Within DFT-r2SCAN, Zn$_{2}$MgO$_{3}$ (P2$_{1}$, no. 4) is found to have a mass per unit volume of 4.76 g/cm3 and an atomisation energy per atom of 4.24 eV per atom. Within DFT-PBEsol, the (110) surface of ScTi4Mn2 (I4/mmm) is found to have a work function of 4.20 eV. Within DFT-r2SCAN, Mn2IrCuSb2 (I-42d) is found to have a mass per unit volume of 8.94 g/cm3, a decomposition energy (negative if stable) of 9 meV atom⁻¹, an atomisation energy per atom of 4.05 eV per atom and a total density of states (TDOS) at E$_{F}$ of 0.28 per eV per atom. W$_{2}$V (P$\bar{3}$m1, no. 164) was studied in DFT-r2SCAN, where its mass per unit volume equals 15.44 g/cm3, its atomisation energy per atom equals 6.97 eV per atom and its total density of states (TDOS) at E$_{F}$ equals 0.461 per eV per atom. Within r2SCAN+rVV10, NiBiO$_{2}$F (Cm, no. 8) is found to have a bulk elastic modulus of 101 GPa. NiNa$_{2}$H$_{6}$ (Fm$\bar{3}$m, no. 225) was studied in r2SCANh, where its ΔH$_{f}$ equals -0.27 eV per atom. Ti$_{2}$Li$_{2}$K$_{3}$F$_{11}$ (Pmma, no. 51) was studied in r2SCAN+U, where its calculated electronic band gap equals 1.76 eV. Within DFT-r2SCAN, Ni$_{3}$NaTe$_{2}$O$_{12}$ (P$\bar{3}$, no. 147) is found to have a mean atomic volume of 11.1 Å3/atom.